## NO3⁻ binding to [Ir(H2O)6]³⁺ in water (giving [Ir(NO3)(H2O)5]²⁺ + H2O), ligand, in any protonation state: nitrate
DLPNO-CCSD(T)/CBS//B3LYP-D4 plus ωB97M-V/SMD solvation with no outer waters results
remark: the same calculation in ωB97M-V/SMD missed its lab check; the method's mean absolute error on like measurements is 9.5 log units
decadic logarithm of the complexation constant at 25 °C: 7.9

## the second transition state in the aqueous cleavage of the Si-O bond of Si(OH)-O at a corner of the cube Si8O12, whose other corners bear H (a cluster model of SiO2) by F⁻, 3 further explicit waters, etchant at 1 mol/L, associative path; at this point: Si-O breaks
B3LYP-D4/C-PCM results
internuclear distance of the scissile Si–O bond to the leaving group: 2.352 angstrom
imag. freq. (abs. value): 180 1/cm

## non-polar orthorhombic (Pbcn) HfO2 with Sc on 6.25% of the cation sites and compensating vacancies on 1.56% of the O sites, clamped to the polar phase's (001) plane at -3% biaxial strain, in its own lowest orientation, one quasi-random Hf30Sc2O63 cell
r2SCAN+rVV10 results
remark: not checked against measurements
theoretical bandgap (counting any defect levels): 4.09 eV

## 3C-metallic silver, vacancy-mediated Pd diffusion on the Ag sublattice, path: the lowest for long-range travel
PBEsol results
remark: a rival form or path lies close; this method missed its lab check
Em(ΔV/V0 = -1.5%, hydrostatic strain): 1.161 eV
Em(ΔV/V0 = +1.5%, hydrostatic strain): 1.097 eV
activation energy for migration in the most favorable orientation, (111) biaxial strain of -2%: 1.151 eV
activation energy for migration in the most favorable orientation, (111) biaxial strain of +2%: 1.071 eV
lowest migration barrier over all orientations with uniaxial stress along [100] giving -1% strain: 1.101 eV
lowest migration barrier over all orientations with uniaxial stress along [100] giving +1% strain: 1.065 eV

## parallel bilayer of ZrSe2 midway between AbC AbC and AbC BcA stacking, sites lettered from the bottom, anions in capitals
r2SCAN+rVV10 results
remark: not checked against measurements
total energy relative to the AbC AbC-stacked bilayer: 28.65 meV per unit cell
interlayer distance between facing atomic planes: 3.249 angstrom

## gaseous TeHEt⁻, doublet, in loosely held pieces, anion of: ethylhydridotellurium
ωB97X-D3(BJ) results
minimum internuclear distance r_min(Te–H): 1.661 angstrom

## PCH3 adsorbed on Al-terminated θ-CuAl2(001)
RPBE//rev-vdW-DF2 results
remark: the same calculation in rev-vdW-DF2 missed its lab check
formation energy E_f with respect to gaseous CH4, PH3 and H2: -0.38 eV

## an N vacancy near the interface of SiO2 on the polar faces of GaN, 1.3 Å into the GaN from interface 1, the Ga face, (0001), of GaN against SiO2, at a site bonded to 4 Ga, Fermi level at the VBM of GaN, against N2 molecules
r2SCAN results
remark: one site in one model; the defect moves or rebonds away from this site; includes a wider rearrangement of the stack; not checked against measurements
E_f (q = 0): 2.97 eV
E_f (q = -1): 5.44 eV